{"compound": "otherwise H-covered Si(001)-2×1", "system": "reaction Ga(CH3)2* + H* → GaCH3* + CH4(g) (elimination from an adsorbed fragment; the group's CH3 leaves with the other site's H) at the two atoms of one dimer (Ge-Ga(CH3)2 and Ge-H), 2.36 nm² cell", "method": "r2SCAN+rVV10", "saddle-point distance R(C···H) of the bond formed in the reaction [Å]": 1.48, "TS bond length of the scissile Ga-C bond [Å]": 2.17, "TS bond length of the scissile Ge-H bond [Å]": 1.93, "lower limit for the imaginary reaction-coordinate frequency of the activated complex [cm^-1]": 1216}
{"compound": "pristine Ta(110) surface", "system": "reaction Me* → CH2* + H* (ligand's decomposition on a metal; following CH4 → Me* + H), 1.23 nm² simulation cell", "method": "r2SCAN+rVV10", "d(C–H) at the TS (bond cleaved) [Å]": 1.46, "lower bound on the size of the imaginary frequency along the reaction coordinate at the TS [cm^-1]": 947}
{"compound": "H-covered GaN(0001)-2×2 with N adatoms", "system": "reaction Zn(C2H5)2(g) + H* → ZnC2H5* + C2H6(g) (exchange with a surface group; the molecule's C atom bonds to the surface group's H atom, and the rest of the molecule stays on the surface) at a surface N adatom, 1.05 nm² cell", "method": "r2SCAN+rVV10", "TS distance between the C and H atoms that become bonded [Å]": 1.46, "d(Zn–C) at the TS (bond cleaved) [Å]": 2.21, "d(N–H) at the TS (bond cleaved) [Å]": 1.35, "lower bound on the size of the imaginary frequency along the reaction coordinate at the TS [cm^-1]": 1500}